First-principles data

Within GFN1-xTB (tight binding), GeSi$_{10}$Sn$_{5}$ (space group P2, #3) is found to have a G$_{Hill}$ of 26.81 GPa, a polycrystalline Young's modulus (Hill) of 70.78 GPa, a ν$_{VRH}$ of 0.320, an empirically predicted hardness H$_{V}$ of 4.049 GPa, an isotropic aggregate V$_{P}$ of 5.010 km/s and a polycrystalline transverse sound velocity of 2.578 km/s.

Within DFT-LDA, AsIn$_{4}$P$_{2}$Sb (space group P$\bar{4}$2m, #111) is found to have a G$_{Hill}$ of 27.52 GPa, a polycrystalline Young's modulus (Hill) of 71.63 GPa, a second-order elastic constant C$_{11}$ of 84.60 GPa, a second-order elastic constant C$_{12}$ of 47.87 GPa, a second-order elastic constant C$_{13}$ of 47.62 GPa and a second-order elastic constant C$_{33}$ of 85.33 GPa.

AlGaP$_{2}$ (space group P3m1, #156) was studied in DFT (PBE), where its G$_{Hill}$ equals 48.32 GPa, its polycrystalline Young's modulus (Hill) equals 120.5 GPa, its second-order elastic constant C$_{11}$ equals 149.3 GPa, its second-order elastic constant C$_{12}$ equals 49.44 GPa and its second-order elastic constant C$_{13}$ equals 36.70 GPa.

h-ScN (space group P63/mmc) (started as wurtzite) was studied in DFT (PBE), where its G$_{Hill}$ equals 70.15 GPa, its polycrystalline Young's modulus (Hill) equals 183.8 GPa, its total energy with respect to the NaCl-type structure equals 100.8 meV atom⁻¹ and its ν$_{VRH}$ equals 0.310.

FeCoC2O6 (space group R-3) was studied in SevenNet-l3i5 (machine-learned potential), where its G$_{Hill}$ equals 33.79 GPa, its polycrystalline Young's modulus (Hill) equals 92.12 GPa, its second-order elastic constant C$_{11}$ equals 195.2 GPa, its second-order elastic constant C$_{12}$ equals 118.6 GPa, its second-order elastic constant C$_{13}$ equals 75.03 GPa and its second-order elastic constant C$_{33}$ equals 127.4 GPa.

Within DFT (PBEsol), In3As2Sb (space group P3m1) is found to have a G$_{Hill}$ of 23.38 GPa, a polycrystalline Young's modulus (Hill) of 60.70 GPa, a second-order elastic constant C$_{11}$ of 85.10 GPa, a second-order elastic constant C$_{12}$ of 35.16 GPa, a second-order elastic constant C$_{13}$ of 28.91 GPa and a second-order elastic constant C$_{33}$ of 94.55 GPa.

Within DFT (PBE), O$_{4}$SiSn (space group F$\bar{4}$3m, #216) is found to have a G$_{Hill}$ of 22.23 GPa, a polycrystalline Young's modulus (Hill) of 62.27 GPa, a second-order elastic constant C$_{11}$ of 118.8 GPa, a second-order elastic constant C$_{12}$ of 96.69 GPa, a second-order elastic constant C$_{44}$ of 35.39 GPa and a ν$_{VRH}$ of 0.400.

Na$_{2}$NbO$_{6}$Ta (space group P4/mmm, #123) was studied in DFT (PBE), where its G$_{Hill}$ equals 107.8 GPa, its polycrystalline Young's modulus (Hill) equals 271.6 GPa and its relative energy vs. the P4mm polymorph equals 3.64 meV atom⁻¹.

Al$_{2}$N$_{5}$Sc$_{3}$ (space group C2/m, #12) was studied in PET-OMAD-S (machine-learned potential), where its G$_{Hill}$ equals 156.9 GPa, its polycrystalline Young's modulus (Hill) equals 378.1 GPa, its ν$_{VRH}$ equals 0.204, its isotropic aggregate V$_{P}$ equals 9.953 km/s, its polycrystalline transverse sound velocity equals 6.066 km/s and its Θ$_{D}$ (elastic) equals 923.5 K.

Be$_{2}$BiI (space group P3m1, #156) was studied in DFT-LDA (remark: doubtful), where its G$_{Hill}$ equals 14.11 GPa, its polycrystalline Young's modulus (Hill) equals 36.50 GPa, its second-order elastic constant C$_{11}$ equals 68.45 GPa, its second-order elastic constant C$_{12}$ equals 49.27 GPa, its second-order elastic constant C$_{13}$ equals 2.41 GPa and its second-order elastic constant C$_{33}$ equals 44.54 GPa.

Within MACE-MPA-0 (machine-learned potential), scandium niobate (ScNbO$_{4}$) (space group Cmmm, #65) is found to have a G$_{Hill}$ of 81.32 GPa, a polycrystalline Young's modulus (Hill) of 210.9 GPa, a ν$_{VRH}$ of 0.297, an isotropic aggregate V$_{P}$ of 7.876 km/s, a polycrystalline transverse sound velocity of 4.232 km/s and a Θ$_{D}$ (elastic) of 609.4 K.

Al$_{2}$BiO$_{6}$Sc (space group R3, #146) was studied in PET-OMat-S (machine-learned potential), where its G$_{Hill}$ equals 89.54 GPa, its polycrystalline Young's modulus (Hill) equals 226.2 GPa, its second-order elastic constant C$_{11}$ equals 330.6 GPa, its second-order elastic constant C$_{12}$ equals 136.8 GPa, its second-order elastic constant C$_{13}$ equals 72.38 GPa and its second-order elastic constant C$_{33}$ equals 241.8 GPa.